Cr2BrCl5, sheet
functional: PW91
remark: doubtful
ionization potential: 6.60 eV

CaCu5-type LaNi5 (P6/mmm)
functional: LDA
density of states N(E) averaged over approximately EF ± 0.4 eV: 1.058 states/eV per atom
spin polarization near EF: -27.92 %
maximum atom-resolved spin moment: 0.296 μB

wurtzite AlN (P63mc), (10-10) surface, 10.8 Å film
functional: r²SCAN
electron affinity χ: 2.64 eV
expt.: AlN (P63mc): electron affinity = 1.9 eV

orthorhombic CsLaZnTe3 (#63), neutral V_La, 36-atom simulation cell, with respect to the elemental phases
functional: PET-OMat-S+D3(BJ) (machine-learned potential)
defect formation enthalpy ΔHf: 6.52 eV

Li4NH (I41/a), (110) surface, 6.8 Å film
functional: r²SCAN
film thickness measured between the outermost atomic centers: 5.425 Å
closest atom–atom distance: 1.842 Å

scheelite ZrGeO4
functional: LDA
remark: doubtful: it includes the strain energy of another functional's geometry
enthalpy of formation: -2.96 eV atom⁻¹

CuBr2, sheet
functional: PBE+D3(BJ)
density of states N(E) averaged over approximately EF ± 0.4 eV: 0.723 states/eV per atom
spin polarization near EF: -0.44 %
maximum atom-resolved spin moment: 0.019 μB

SnGe3O8 (P2), neutral Ge vacancy (site 1 of 3), 24-atom cell
functional: r²SCAN
net magnetic moment of the simulation cell (spin only): 4 μB
maximum atom-resolved spin moment: 0.644 μB